Boltzmann equation in r2SCAN predicts that In2GeTe in I-42d has a share of the lattice thermal conductivity that is tunnelling between modes at 300 K by the Boltzmann equation in r2SCAN of 2.00 %, a ratio of the lattice thermal conductivity in r2SCAN at 300 K in the best direction to that in the worst of 1.1, a lattice thermal conductivity in r2SCAN at 300 K in the worst direction of 5.18 W/(m K), a mean width of the phonons, as a share of their frequency, in r2SCAN at 300 K of 1.0 % and a mean lattice thermal conductivity at 300 K by the Boltzmann equation in r2SCAN of 5.54 W/(m K).
Boltzmann equation in r2SCAN predicts that hexagonal La4MgSi3O13 in P6_3, #173 has a share of the lattice thermal conductivity that is tunnelling between modes at 300 K by the Boltzmann equation in r2SCAN of 33.45 %, a ratio of the best direction's lattice thermal conductivity to the worst's at 300 K by the Boltzmann equation in r2SCAN of 1.08, a lattice thermal conductivity in its worst direction at 300 K by the Boltzmann equation in r2SCAN of 1.65 W/(m K), a mean width of the phonons, as a share of their frequency, at 300 K by the Boltzmann equation in r2SCAN of 3.56 % and a mean lattice thermal conductivity in r2SCAN at 300 K of 1.69 W/(m K).
Boltzmann equation in r2SCAN gives orthorhombic SrAl2SiO3N2 in P2_12_12_1, #19 a share of the lattice thermal conductivity that is tunnelling between modes at 300 K by the Boltzmann equation in r2SCAN of 23.71 %, a ratio of the best direction's lattice thermal conductivity to the worst's at 300 K by the Boltzmann equation in r2SCAN of 1.37, a lattice thermal conductivity in its worst direction at 300 K by the Boltzmann equation in r2SCAN of 2.28 W/(m K), a mean width of the phonons, as a share of their frequency, at 300 K by the Boltzmann equation in r2SCAN of 1.82 % and a mean lattice thermal conductivity in r2SCAN at 300 K of 2.82 W/(m K).
Boltzmann equation in r2SCAN+rVV10 gives monoclinic AgMgInSe3 in Cm, #8 a share of the lattice thermal conductivity that is tunnelling between modes at 300 K by the Boltzmann equation in r2SCAN of 7.00 %, a ratio of the best direction's lattice thermal conductivity to the worst's at 300 K by the Boltzmann equation in r2SCAN of 1.55, a lattice thermal conductivity in its worst direction at 300 K by the Boltzmann equation in r2SCAN of 0.98 W/(m K), a mean width of the phonons, as a share of their frequency, at 300 K by the Boltzmann equation in r2SCAN of 4.80 % and a mean lattice thermal conductivity at 300 K by the Boltzmann equation in r2SCAN of 1.19 W/(m K).
Boltzmann equation in r2SCAN predicts that monoclinic Sr2GeO4 in P2_1/c, #14 has a share of the lattice thermal conductivity that is tunnelling between modes at 300 K by the Boltzmann equation in r2SCAN of 23.91 %, a ratio of the best direction's lattice thermal conductivity to the worst's at 300 K by the Boltzmann equation in r2SCAN of 1.47, a lattice thermal conductivity in its worst direction at 300 K by the Boltzmann equation in r2SCAN of 1.69 W/(m K), a mean width of the phonons, as a share of their frequency, at 300 K by the Boltzmann equation in r2SCAN of 3.40 % and a mean lattice thermal conductivity at 300 K by the Boltzmann equation in r2SCAN of 2.00 W/(m K).
Boltzmann equation in r2SCAN gives orthorhombic Ca2AlCrO5 in Ima2, #46 a share of the lattice thermal conductivity that is tunnelling between modes at 300 K by the Boltzmann equation in r2SCAN of 12.63 % and a mean width of the phonons, as a share of their frequency, in r2SCAN at 300 K of 2.0 %.
Boltzmann equation in r2SCAN+rVV10 predicts that rhombohedral Pt2Se3 in R-3m, #166 has a share of the lattice thermal conductivity that is tunnelling between modes at 300 K by the Boltzmann equation in r2SCAN of 0.99 % and a mean width of the phonons, as a share of their frequency, at 300 K by the Boltzmann equation in r2SCAN of 0.35 %.
Boltzmann equation in r2SCAN gives monoclinic La3Mg2TaO9 in P2_1/c, #14 a share of the lattice thermal conductivity that is tunnelling between modes at 300 K by the Boltzmann equation in r2SCAN of 24.05 %, a mean width of the phonons, as a share of their frequency, at 300 K by the Boltzmann equation in r2SCAN of 2.71 % and a mean lattice thermal conductivity at 300 K by the Boltzmann equation in r2SCAN of 2.83 W/(m K).